DFT results

rhombohedral WSiC2(11-20) slab (space group No. 160), 4.6-Å-thick slab by WC -> work function 4.5 eV